DFT results

Compound	Symmetry	Functional	Result
tetragonal NaCeCu₂F₈	I422	r2SCAN+U	hole mass (along c) 25 m_e
trigonal SrFeIrO₆	P312	r2SCAN+U	distance to the next valence band of its spin 0.01 eV
Ba8Sn2P	C2/m	r²SCAN	states at Fermi level with spin-orbit coupling 0.39 per eV per atom
Pd2Te3	Pmmn	r2SCAN+rVV10	electron mass (along c) 0.37 m_e; electron mass (along a) 0.52 m_e; electron mass (along b) 0.53 m_e
orthorhombic ErWC₂	Pnma	r²SCAN	formation energy -0.44 eV per atom
orthorhombic BaAg₂P₄	Fddd	r²SCAN	permittivity at 633 nm (ε1) 12; permittivity at 633 nm (ε2) 5.8
monoclinic C₇H₃Li₂NO₄	C2/c	r2SCAN+rVV10	hole mass (along b) 16 m_e; hole mass (at 5° from c) 40 m_e
tetragonal Rb₂SrYbAs₂	P4̄m2	r2SCAN+rVV10	volume 36.3 Å³ per atom
orthorhombic Nd₃MoO₇	P2₁2₁2₁	r2SCAN+U	electrons per atom (filled shells, Nd 5d) 1.2; band centre from the valence band top (filled shells, Nd 5d) -3.36 eV; electrons per atom (filled shells, Mo 4d) 3.5; band centre from the valence band top (filled shells, Mo 4d) -4.65 eV; electrons per atom (filled shells, O 2p) 4.9; band centre from the valence band top (filled shells, O 2p) -3.05 eV
tetragonal La₅AuTe₄	I4/m	r2SCAN+rVV10	states at the Fermi level per eV per atom of its element (La 5d) 0.58; states at the Fermi level per eV per atom of its element (La 4f) 0.083; states at the Fermi level per eV per atom of its element (Au 5d) 0.050; states at the Fermi level per eV per atom of its element (Te 5s) 0.003; states at the Fermi level per eV per atom of its element (Te 5p) 0.048
monoclinic CdCoCl₄	C2/m	r2SCAN+U+rVV10	electrons per atom (filled shells, Cd 4d) 10; band centre from the valence band top (filled shells, Cd 4d) -6.67 eV; electrons per atom (filled shells, Co 3d) 7.2; band centre from the valence band top (filled shells, Co 3d) -2.79 eV; electrons per atom (filled shells, Cl 3p) 5.6; band centre from the valence band top (filled shells, Cl 3p) -1.82 eV
cubic YScMg₄	F4̄3m	r²SCAN	states at the Fermi level 1.00 per eV per atom
Zr3IrPd2	Cmmm	r²SCAN	nearest neighbours (Zr–Ir) 2.81 Å; nearest neighbours (Zr–Pd) 2.83 Å
Fr2ZrSe3	Cmcm	r2SCAN+rVV10	electrons per atom (filled shells, Zr 4d) 2.7; electrons per atom (filled shells, Se 4p) 4.9; band centre from the valence band top (filled shells, Se 4p) -1.59 eV
Pd14AgSe	Amm2	r²SCAN	states at the Fermi level per eV per atom of its element (Pd 4d) 1.20; states at the Fermi level per eV per atom of its element (Ag 4d) 0.094; states at the Fermi level per eV per atom of its element (Se 4p) 0.60
triclinic CuSnF₆	P1̄	r²SCAN	mean Bader charge (Cu) 1.49 e; mean Bader charge (Sn) 2.86 e; mean Bader charge (F) -0.72 e
LiGaCrO4	C2/c	r2SCAN+U	mean electron effective mass 3.10 electron masses
monoclinic Ag₂FeSiS₄	Pc	r²SCAN	distance to the next valence band of its spin 0.00 eV
orthorhombic Li₄Si₂H	Cmmm	r²SCAN	permittivity at 633 nm (ε1) 9.5; permittivity at 633 nm (ε2) 3.7
CrRh3As4	Pm	r²SCAN	formation energy -0.46 eV per atom
tetragonal MgHf₈	I4/mmm	r²SCAN	width of hyperbolic range 0.00 eV; mean interband ε2 from 800 to 2500 nm 49
RbBrF2	R-3m	HSE	calculated band gap 4.61 eV
tetragonal SrMg₂Al₂	I4/mmm	r²SCAN	electrons per atom (filled shells, Al 3p) 3.2; band centre from the Fermi level (filled shells, Al 3p) -1.58 eV
tetragonal Pd₁₂Au₃Ge	P4/mmm	r²SCAN	net spin moment (with spin-orbit coupling) 0.85 μB per formula unit